Calculated properties

MgGa2Te4 (space group P-42m, tetragonal) was studied in DFT-HSE06 (remark: without LO-TO splitting), where its maximum zone-center phonon frequency (no LO-TO splitting) equals 266 cm-1.